According to hybrid DFT (HSE06), Ca substituting for Ga paired with a vacancy on the N sublattice in wurtzite gallium nitride (charge +1, spin 1/2, about Cs symmetry, nucleus: Ga with 4 N at 1.92 to 1.99 Å, 5.31 Å from the atom with the most spin, mean of 2 alike) (remark: rough, as it's sensitive to the k-mesh; the isotropic part lacks core polarization) has a smallest-magnitude principal value of the ⁶⁹Ga hyperfine tensor of 19.4 MHz, an intermediate-magnitude principal value of the ⁶⁹Ga hyperfine tensor of 19.6 MHz and a ⁶⁹Ga A-tensor eigenvalue of largest magnitude of 24.1 MHz.

According to LAK on r2SCAN geometries, an O atom (bonded to 1 Ga and 3 Zn at 1.91 to 2.05 Å) in amorphous In-Ga-Zn oxide (In:Ga:Zn = 5:1:6) (defect-free, quenched sample 7) (remark: such values missed their lab check; a learned potential made the glass) has a ¹⁷O C_Q of 2.48 MHz.

At the r2SCAN+rVV10//rev-vdW-DF2 level, cyclo[CH(SiI3)CHCHCHCH] adsorbed on Co/Si-terminated CoSi2(110) (remark: the same calculation in rev-vdW-DF2 missed its lab check) shows an adsorption energy E_ads (negative = bound) of -2.03 eV and a ΔEf [HI(g)/SiH₄(g)/CH₄(g)/H₂(g) reference] of 2.47 eV.

At the hybrid DFT (HSE06) level, an N vacancy near the interface of Si3N4 on the polar faces of GaN (3.4 Å into the amorphous Si3N4 from interface 1, the Ga face, (0001), of GaN against Si3N4) (remark: one site in one model; shallow levels aren't counted) shows an energetically favoured charge state with EF at the top of the GaN valence band of 1 e and a q (EF at GaN CBM) of -1 e.

According to optB88-vdW//rev-vdW-DF2, the reaction Al(CH3)2Cl* → Al(CH3)Cl* + CH3* on Al/Co-terminated CoAl(110) precovered with 3.3 CH2CHCH2 per nm² (0.91 nm² cell) (remark: the same calculation in rev-vdW-DF2 missed its lab check on clean surfaces' barriers; the barrier may be too high, as the path starts above the reactants' lowest state; the saddle has no imaginary mode on a rigid slab) has an ETS − EIS, with the adsorbed reactant as initial state of 0.70 eV, an ETS − E(gas-phase reactant) of -0.76 eV and a transition-state energy relative to that on the clean surface, both referenced to the gas phase of 0.52 eV.

At the G0W0@ωB97X-D3(BJ)//ωB97X-D3(BJ) level, gaseous SiH2(NiPr2) (name: (diisopropylamido)dihydridosilicon) (remark: not checked against measurements) shows a BE of occupied level 13 (levels counted from the highest, degeneracies grouped) of 14.7 eV, a BE of occupied level 14 (levels counted from the highest, degeneracies grouped) of 15.0 eV, a BE of occupied level 15 (levels counted from the highest, degeneracies grouped) of 15.5 eV, a BE of occupied level 16 (levels counted from the highest, degeneracies grouped) of 16.2 eV, a BE of occupied level 17 (levels counted from the highest, degeneracies grouped) of 17.1 eV and a BE of occupied level 18 (levels counted from the highest, degeneracies grouped) of 18.9 eV.

At the ωB97M-V/SMD//B3LYP-D4 with 12 explicit outer waters level, the aqueous equilibrium [Ti(H2O)6]³⁺ + NO3⁻ ⇌ [Ti(NO3)(H2O)5]²⁺ + H2O (ligand, in any protonation state: nitrate) (remark: this method missed its lab check; the method's mean absolute error on like measurements is 2.5 log units) shows a log10 of the stability constant at 25 °C of 1.2 and a standard Gibbs free energy of reaction at 25 °C of -7.1 kJ mol⁻¹.

At the DFT (r2SCAN) level, GaP (F-43m) with Cd on 3.12% of the Ga sites (7.7×10²⁰ cm⁻³) (periodic array of neutral dopants, at the undoped r2SCAN lattice, no spin-orbit coupling) (remark: not checked against measurements) shows a hole Fermi energy measured down from the top of the valence band of 0.196 eV and a depth of EF below the CB edge of 1.981 eV.